PET-OMat-S (machine-learned potential) gives tetragonal Au4Cu (I4/mmm) a volume of 16.7 Å³ per atom.
HSE06 hybrid DFT gives phi-AgIn2 (I4/mcm) (2 GPa) a calculated band gap of 0.00 eV. Measurements on AgIn2 (C16, I4/mcm) at ambient pressure find a band gap of 0 eV (a metal, no gap).
PET-MAD-S 1.6 (machine-learned potential) predicts that hexagonal SrMgGa4 (P6/mmm) has a shear modulus (Hill average) of 18.75 GPa, a Young's modulus (Hill average) of 50.10 GPa, an elastic constant C11 of 73.83 GPa, an elastic constant C12 of 54.44 GPa, an elastic constant C13 of 27.63 GPa and an elastic constant C33 of 91.61 GPa.
DFT (PBEsol) gives orthorhombic RbSc2Cl7 (Cmmm) (biaxially strained by +3% in the (001) plane) a volume of 27.0 Å³ per atom.
DFT (PBEsol) predicts that orthorhombic Ti5Ru (Cmmm) (ε = +3% along [100], all other strain components zero) (remark: without LO-TO splitting) has a highest zone-center phonon frequency of 245 cm⁻¹.
r2SCAN+rVV10 gives rhombohedral Ba2CoSi (R3m) a volume of 32.6 Å³ per atom.
vdW-DF-cx predicts that tetragonal Mg3BN3 (P4/mmm) (biaxially strained by -1.5% in the (001) plane) (remark: without LO-TO splitting) has a highest zone-center phonon frequency of 1734 cm⁻¹.
HSE06 hybrid DFT predicts that SrAg2PbCl6 (R-3) (-1.5% uniaxial strain along [1-100]) has a lattice constant c of 20.43 Å, a density of 4.008 g/cm³, a mean distance to the nearest neighbour of 2.718 Å, a shortest distance from Cl to its first shell of neighbours of 2.667 Å, a longest distance from Cl to its first shell of neighbours of 3.044 Å and a mean transverse strain of 0.576 %.
vdW-DF3-opt1 predicts that monoclinic YHSeS (Pm) has a bulk modulus of 29 GPa.
DFT-LDA predicts that hexagonal ScCu3 (P63/mmc) (fixed ScRh3 cell) has a density of states within about 0.2 eV of the Fermi level of 0.595 states/eV per atom.
DFT (PBEsol) gives rhombohedral Cd2InAl3O8 (R-3m) a mean electron effective mass of 0.26 electron masses.
evGW@r2SCAN predicts that rhombohedral RbLaIn2Br6 (R3) has a calculated smallest direct gap of 6.002 eV.